MgPdAuZn (space group F-43m), (110) surface, 11.1 Å film
functional: DFT-r2SCAN
γ<sub>surf</sub>: 1.06 J m-2

BaCaAu2 (space group P4/mmm), (110) surface, 5.3 Å film
functional: r2SCAN+D4
γ<sub>surf</sub>: 0.61 J m-2

(110)-oriented TaRhAl<sub>2</sub> surface (space group P4/mmm), thickness t = 4.1 Å
functional: DFT-HSE06
remark: doubtful: it includes the strain energy of another functional's geometry
γ<sub>surf</sub>: 2.00 J m-2

Ca2Cu3O5 (space group Cmmm), (100) surface, 5.8 Å film
functional: HISS
remark: doubtful: it includes the strain energy of another functional's geometry
γ<sub>surf</sub>: 1.08 J m-2

WRhPt (space group I4mm), (110) surface, 7.8 Å film
functional: DFT-PBEsol
γ<sub>surf</sub>: 3.01 J m-2

(10-10)-oriented SrNiO<sub>3</sub> surface (space group P6<sub>3</sub>mc), thickness t = 13.9 Å
functional: LDA+U
remark: doubtful: it includes the strain energy of another functional's geometry
γ<sub>surf</sub>: 0.91 J m-2

(001)-oriented RhPt<sub>2</sub>Pd<sub>8</sub> surface (space group C2/m), thickness t = 17.7 Å
functional: DFT-r2SCAN
γ<sub>surf</sub>: 2.00 J m-2

(110)-oriented Ca<sub>5</sub>PdAu<sub>4</sub> surface (space group P4/mmm), thickness t = 5.0 Å
functional: DFT-PBEsol
γ<sub>surf</sub>: 0.68 J m-2